Relaxed structures from a DFT study of an ordered monolayer of the aminosilane C10H16F9NSi (O-H* + R-SiMe2(NMe2) → O-SiMe2R* + HNMe2, R = 1H,1H,2H,2H-perfluorohexyl) on α-quartz SiO2(0001) with 9.7 geminal silanols per nm²

They can include metastable forms, forms that only their symmetry keeps from distorting, and reference structures, such as a clean host or a free molecule. Many lattices were held, and may come from another functional. Learned potentials proposed many of the starting structures, and made any amorphous part.

A slab (16 C, 18 F, 38 H, 60 O and 27 Si atoms), relaxed in rev-vdW-DF2 with the first 40 atoms held:
159
Lattice="6.4392 -11.153 0 8.2789 1.5933 0 0 0 42" pbc="T T F"
H 6.443 -10.45 1.009
O 6.738 -9.525 1
H 10.122 -7.263 1.009
O 10.417 -6.338 1
H 5.523 -5.67 1.009
O 5.818 -4.745 1
H 9.203 -2.483 1.009
O 9.497 -1.558 1
H 4.603 -0.89 1.009
O 4.898 0.035 1
H 8.474 -9.554 1.192
H 12.153 -6.367 1.192
H 7.554 -4.774 1.192
H 2.955 -3.181 1.192
H 6.634 0.006 1.192
O 9.381 -9.286 1.441
O 4.781 -7.693 1.441
O 8.461 -4.506 1.441
O 3.861 -2.913 1.441
O 7.541 0.274 1.441
Si 10.546 -10.185 2.098
Si 5.946 -8.591 2.098
Si 9.626 -5.405 2.098
Si 5.026 -3.812 2.098
Si 8.706 -0.625 2.098
O 11.517 -9.046 2.697
O 6.917 -7.453 2.697
O 10.597 -4.266 2.697
O 5.997 -2.673 2.697
O 1.398 -1.08 2.697
O 5.57 -9.615 3.291
O 9.25 -6.429 3.291
O 4.65 -4.835 3.291
O 8.33 -1.649 3.291
O 3.73 -0.056 3.291
Si 12.584 -8.82 3.89
Si 7.984 -7.227 3.89
Si 3.385 -5.634 3.89
Si 7.064 -2.447 3.89
Si 2.465 -0.854 3.89
O 8.486 -8.643 4.509
O 12.145 -5.473 4.494
O 7.553 -3.867 4.507
O 2.968 -2.282 4.478
O 6.608 0.894 4.485
O 11.894 -8.012 5.117
O 7.272 -6.389 5.105
O 11.001 -3.212 5.127
O 6.356 -1.627 5.113
O 1.781 -0.032 5.113
Si 8.171 -9.683 5.725
Si 11.833 -6.506 5.713
Si 7.257 -4.89 5.741
Si 2.675 -3.294 5.718
Si 6.297 -0.121 5.719
O 6.673 -9.475 6.324
O 10.349 -6.325 6.345
O 9.468 -1.482 6.347
O 4.839 0.104 6.409
O 5.823 -4.603 6.459
O 9.26 -9.457 6.92
O 4.657 -7.877 6.894
O 8.398 -4.678 6.884
O 3.785 -3.018 6.882
O 7.427 0.123 6.866
Si 5.989 -8.58 7.499
Si 9.688 -5.418 7.528
Si 8.768 -0.545 7.48
Si 10.568 -10.16 7.584
Si 5.092 -3.675 7.59
O 7.052 -7.47 8.01
O 10.807 -4.35 8.025
O 1.523 -0.991 7.973
O 11.631 -9.059 8.134
O 6.107 -2.55 8.194
O 5.605 -9.487 8.799
O 9.277 -6.317 8.824
O 8.39 -1.399 8.814
O 4.631 -4.559 8.877
O 3.707 0.118 8.895
Si 7.979 -7.173 9.326
Si 3.424 -5.549 9.328
Si 2.416 -0.781 9.334
Si 12.612 -8.726 9.387
Si 7.226 -2.387 9.38
O 8.034 -3.752 9.767
O 4.264 -6.776 10.017
H 7.582 -4.611 10.026
O 3.037 -2.112 9.994
O 8.553 -8.445 10.129
H 12.165 -6.094 10.123
O 6.888 1.157 10.149
H 8.165 -9.353 10.224
H 2.601 -2.978 10.177
H 6.113 -6.332 10.292
O 7.089 -6.158 10.297
H 9.737 -3.416 10.252
H 0.513 -0.107 10.35
H 6.508 0.264 10.312
O 11.817 -7.769 10.446
O 10.697 -3.179 10.382
O 1.48 0.099 10.386
O 6.591 -1.695 10.726
H 9.416 -6.415 11.905
H 11.057 -10.187 12.043
H 4.432 -3.608 11.99
H 5.447 -8.344 12.086
Si 11.507 -7.727 12.115
H 10.805 -5.314 12.165
H 7.358 -4.545 12.348
Si 6.444 -2.202 12.345
C 10.369 -6.287 12.442
H 9.612 -9.251 12.476
H 8.682 -3.363 12.48
H 3.959 -1.97 12.483
C 10.699 -9.327 12.632
C 4.697 -2.768 12.652
C 13.219 -7.373 12.847
C 7.643 -3.573 12.776
H 8.773 0.124 12.843
H 13.812 -8.298 12.938
H 6.33 0.174 13.131
F 6.716 -6.814 13.437
H 10.12 -6.252 13.516
C 6.847 -0.739 13.461
H 10.876 -9.544 13.697
H 4.606 -3.116 13.695
C 8.34 -0.455 13.678
H 8.927 -1.383 13.768
H 7.626 -3.687 13.875
C 4.928 -8.205 14.179
H 12.479 -5.782 14.154
F 2.16 0.002 14.253
H 6.386 -1.013 14.428
C 6.273 -7.581 14.501
F 7.241 -8.542 14.721
H 12.928 -7.265 15.021
C 8.563 0.325 14.96
F 7.824 1.496 14.951
F 2.526 -2.031 15.064
C 1.771 -0.894 15.217
F 8.499 -5.966 15.307
F 5.546 -5.506 15.399
C 6.236 -6.644 15.748
F 9.894 -9.539 16.064
F 8.133 -0.405 16.055
F 4.467 -0.337 16.168
C 7.627 -6.228 16.33
F 7.373 -3.84 16.518
C 2.104 -0.301 16.626
F 5.537 -7.265 16.75
C 3.487 0.427 16.712
F 7.589 -10.552 16.997
F 8.121 -7.261 17.069
C 7.609 -4.959 17.244
F 2.123 -1.319 17.533
F 8.817 -4.83 17.838
F 3.789 0.657 18.008
F 6.66 -5.07 18.198

A slab (16 C, 18 F, 38 H, 60 O and 27 Si atoms), relaxed in rev-vdW-DF2 with the first 40 atoms held:
159
Lattice="6.4392 -11.153 0 8.2789 1.5933 0 0 0 42" pbc="T T F"
H 6.443 -10.45 1.009
O 6.738 -9.525 1
H 10.122 -7.263 1.009
O 10.417 -6.338 1
H 5.523 -5.67 1.009
O 5.818 -4.745 1
H 9.203 -2.483 1.009
O 9.497 -1.558 1
H 4.603 -0.89 1.009
O 4.898 0.035 1
H 8.474 -9.554 1.192
H 12.153 -6.367 1.192
H 7.554 -4.774 1.192
H 2.955 -3.181 1.192
H 6.634 0.006 1.192
O 9.381 -9.286 1.441
O 4.781 -7.693 1.441
O 8.461 -4.506 1.441
O 3.861 -2.913 1.441
O 7.541 0.274 1.441
Si 10.546 -10.185 2.098
Si 5.946 -8.591 2.098
Si 9.626 -5.405 2.098
Si 5.026 -3.812 2.098
Si 8.706 -0.625 2.098
O 11.517 -9.046 2.697
O 6.917 -7.453 2.697
O 10.597 -4.266 2.697
O 5.997 -2.673 2.697
O 1.398 -1.08 2.697
O 5.57 -9.615 3.291
O 9.25 -6.429 3.291
O 4.65 -4.835 3.291
O 8.33 -1.649 3.291
O 3.73 -0.056 3.291
Si 12.584 -8.82 3.89
Si 7.984 -7.227 3.89
Si 3.385 -5.634 3.89
Si 7.064 -2.447 3.89
Si 2.465 -0.854 3.89
O 8.467 -8.651 4.506
O 12.191 -5.456 4.498
O 7.543 -3.881 4.487
O 2.915 -2.286 4.506
O 6.607 0.888 4.461
O 11.925 -7.998 5.129
O 7.293 -6.415 5.117
O 10.956 -3.221 5.11
O 6.377 -1.63 5.116
O 1.792 -0.013 5.125
Si 11.888 -6.486 5.724
Si 7.242 -4.908 5.714
Si 2.635 -3.316 5.737
Si 6.335 -0.12 5.707
Si 8.207 -9.665 5.754
O 10.397 -6.258 6.327
O 5.76 -4.727 6.361
O 9.459 -1.523 6.448
O 4.878 0.071 6.405
O 6.77 -9.431 6.489
O 7.486 0.178 6.816
O 9.364 -9.41 6.88
O 4.702 -7.871 6.919
O 8.367 -4.669 6.868
O 3.78 -3.067 6.867
Si 9.711 -5.339 7.483
Si 5.094 -3.774 7.504
Si 8.751 -0.531 7.534
Si 10.648 -10.141 7.554
Si 6.012 -8.53 7.619
O 6.213 -2.679 7.942
O 10.777 -4.228 7.992
O 1.553 -1.022 8.04
O 11.765 -9.101 8.105
O 7.02 -7.39 8.198
O 9.329 -6.252 8.775
O 4.674 -4.595 8.848
O 5.582 -9.414 8.93
O 8.227 -1.265 8.89
O 3.737 0.187 8.875
Si 3.383 -5.475 9.334
Si 7.073 -2.35 9.296
Si 8.064 -7.06 9.403
Si 2.477 -0.721 9.352
Si 12.561 -8.656 9.46
O 8.02 -3.564 9.863
O 8.771 -8.34 10.141
O 3.993 -6.732 10.14
H 7.647 -4.46 10.08
O 3.195 -1.994 10.056
H 11.842 -6.026 10.246
H 9.736 -3.113 10.219
H 2.789 -2.899 10.217
H 8.38 -9.25 10.253
H 10.579 -7.938 10.284
O 11.542 -7.702 10.343
O 10.708 -2.909 10.278
H 5.07 -1.873 10.253
H 0.581 0.079 10.314
O 13.161 -9.836 10.417
O 6.042 -1.805 10.43
O 1.555 0.204 10.385
O 7.35 -6.073 10.497
H 8.307 -0.684 11.566
H 10.397 -10.037 11.853
H 4.342 -0.631 11.893
Si 6.411 0.843 12.03
H 5.699 -7.878 12.226
Si 7.244 -5.991 12.189
H 6.39 -3.635 12.194
H 5.061 -4.827 12.285
H 9.448 -4.804 12.342
C 4.626 0.352 12.286
H 9.595 -6.569 12.429
C 7.715 -0.468 12.472
H 7.354 -8.426 12.641
C 6.088 -4.604 12.621
H 7.207 -1.407 12.742
C 6.61 -7.627 12.792
C 9.005 -5.708 12.796
F 2.338 -2.662 12.776
H 12.474 -7.997 12.851
H 5.891 -10.062 13.105
C 13.134 -8.83 13.13
H 0.841 -0.642 13.369
H 4.433 0.345 13.373
C 8.647 -0.015 13.604
H 6.058 -4.496 13.718
H 6.333 -7.606 13.858
C 1.5 -2.574 13.872
F 11.457 -5.269 14.13
F 9.304 -2.261 14.112
H 12.9 -9.094 14.176
C 9.107 -5.628 14.329
F 4.602 -2.243 14.271
F 10.743 -7.338 14.516
H 8.095 0.118 14.55
H 8.876 -4.613 14.689
H 8.414 -6.323 14.832
C 10.498 -6.001 14.799
F 3.665 -4.163 14.894
C 2.373 -2.162 15.102
F 2.575 -0.803 15.063
C 3.778 -2.836 15.189
F 4.842 -7.471 16.107
F 1.666 -2.446 16.242
C 10.728 -5.818 16.327
F 5.747 -3.234 16.447
F 10.613 -4.484 16.624
C 4.495 -2.725 16.571
F 12.097 -7.699 16.858
C 12.093 -6.334 16.888
F 9.728 -6.487 16.987
F 4.593 -1.431 16.954
F 3.846 -3.42 17.524
F 4.371 -6.168 18.434
C 12.415 -5.902 18.356
F 5.248 -8.15 18.765
F 11.397 -6.218 19.186
